Calculated properties

Ga2MoNaF6 [Fm-3m]; HSE06; max. atomic spin moment m_s 2.590 μB
Fe2AsI [R3m], pressurized to 6 GPa; HSE06 (remark: doubtful); max. atomic spin moment m_s 3.128 μB
Cr2FeNaO8 [C2/m]; PBEsol; max. atomic spin moment m_s 3.829 μB
Ni3CrAg4O8 [R-3m]; r2SCAN; max. atomic spin moment m_s 2.730 μB
Ti2WS6 [P-31m]; HSE06; max. atomic spin moment m_s 1.378 μB
TcMnF6 [Fm-3m], ferromagnetic configuration; LDA+U; max. atomic spin moment m_s 4.214 μB
NiMnF6 [R-3]; PBEsol+SOC; max. atomic spin moment m_s 2.799 μB; max. abs. orbital moment on a single atom 0.158 μB
AlCr2 [P-3m1], spin spiral, turn angle 120°; WC; max. atomic spin moment m_s 0.000 μB [observed: AlCr2 (β, I4/mmm): ordered moment 0.92 μB (for Cr, low-temperature limit)]
Cu2PdCo2 [C2/m], spin spiral, turn angle 120°; PBEsol; max. atomic spin moment m_s 1.395 μB
OsSc2LiO6 [P21/c], +1% (001) biaxial strain; r2SCAN; max. atomic spin moment m_s 2.116 μB; strain energy 1.553 meV per atom; average in-plane stress (tensile positive) 2.461 GPa
TiSc4Te3 [Pm-3m]; HSE06 (remark: doubtful); max. atomic spin moment m_s 1.515 μB
Sn2FeMn3F12 [C2]; r2SCAN+rVV10; max. atomic spin moment m_s 4.389 μB
lanthanum ferrite [R-3c], udud magnetic order; PBEsol (remark: doubtful); max. atomic spin moment m_s 1.975 μB; ΔE vs. the FM-start solution 375.9 meV per Fe atom [observed: LaFeO3 (Pnma): ordered moment 4.6 μB (for Fe)]
KOsOCl4 [C2/m]; r2SCAN+D3(BJ) (remark: doubtful: the k-mesh, or the interpolation on it, may be too coarse); max. atomic spin moment m_s 0.665 μB
CsVAs2O7 [C2], +4.5% biaxial strain in the (010) plane; AK13; max. atomic spin moment m_s 1.966 μB
MnNa2RbO4 [I-4], with the lattice vectors of RbNa2ReO4; PBEsol; max. atomic spin moment m_s 1.590 μB
Pb2NiWO6 [C2/m]; PBEsol; max. atomic spin moment m_s 1.577 μB
Ni2Np [R-3m], uniaxial [0001] strain of +1.5%; r2SCAN (remark: doubtful: the result may have an error that comes from the set-up or the analysis); max. atomic spin moment m_s 3.332 μB
Mg2MnWO6 [P21/c], spins alternating (001) planes; PBEsol+U; max. atomic spin moment m_s 4.565 μB
MnBa2Se4 [Fmmm], uniaxial strain ∥ [100]: -3%, transverse dimensions constant; r2SCAN (remark: not the ground state); max. atomic spin moment m_s 3.396 μB; strain energy 5.906 meV per atom; axial stress under uniaxial loading (tensile positive) -2.396 GPa
VO2 [Pbcn]; r2SCAN (remark: doubtful: two programs disagree under PBEsol); max. atomic spin moment m_s 1.141 μB
Co2PtPd [P4/mmm], spins alternating (100) planes; LDA+SOC; max. atomic spin moment m_s 1.632 μB; max. abs. orbital moment on a single atom 0.105 μB
CrOCl, sheet, -0.5% uniaxial strain in its plane, at right angles to a shortest lattice vector; r2SCAN; max. atomic spin moment m_s 2.914 μB; strain energy 0.387 meV per atom; uniaxial stress (tension positive) -0.997 N/m
MnPdP [Pmmn], spins 90° spiral; LDA; max. atomic spin moment m_s 1.234 μB